Computed values

[PBE0-D3(BJ)/SMD//B3LYP-D4] F⁻-induced Ge–Si bond scission in the SiGe model cluster Ge(SiH3)(OH)2-SiH3 in water, direct mechanism with no adduct intermediate, 6 additional explicit waters, etchant concentration 1 mol/L (remark: this method missed its lab check; ωB97M-V's barriers for Ge and SiGe are far above those from measured etch rates): largest free energy barrier at 25 °C measured from the reactants or any preceding minimum = 122.3 kJ mol⁻¹, log10 of the Eyring rate constant per bond (s⁻¹) at 25 °C and 1 M etchant = -8.6
[PBEsol ΔSCF on r2SCAN+rVV10 geometries] aminated (001)-oriented monoclinic HfO2 with surface densities of 3.8 nm⁻² for bridging NH2 and 3.8 nm⁻² for bridging OH, surface Hf atom (bonded to 5 O and N, and to N of the adsorbate; 1.2 Å below the adsorbate-free surface's top heavy atom) beside intact adsorbed aniline, surface coverage 0.95 nm⁻² (remark: its lab check passed, but had no case like this; the surface is metastable, as it has a lower form; its calibration, in a metal, may not carry over; less sure for a transition metal in a compound): Hf 4f7/2 binding energy (referenced to the vacuum level of the adsorbate-free surface, calibrated to one measured line) = 20.19 eV
[scalar-relativistic ωB97M-V] isolated neutral Rb–Lu diatomic system, lowest electronic state found, relative to the separated-atom limit (remark: not checked against measurements): two-body interaction energy at 1.4 Å separation = 46.04 eV, two-body interaction energy at 1.5 Å separation = 32.55 eV, two-body interaction energy at 1.6 Å separation = 23.23 eV, two-body interaction energy at 1.8 Å separation = 12.19 eV, two-body interaction energy at 2 Å separation = 6.534 eV, two-body interaction energy at 2.2 Å separation = 3.563 eV
[HSE06 on r2SCAN geometries] indium gallium oxide (amorphous, 3 In per 1 Ga), O atom (bonded to 3 In; to 4 In without the defect; 2.87 Å from the defect) at interstitial H (charge -1; as a hydroxyl; nearest metals Ga at 2.5 Å, In at 2.6 Å, In at 2.9 Å, Ga at 3.0 Å and In at 3.1 Å) (remark: such values missed their lab check; a learned potential made the glass; metals trap two of the electrons, and in HSE06 such forms are almost never as stable as charge +1): ¹⁷O quadrupolar coupling constant C_Q = 4.89 MHz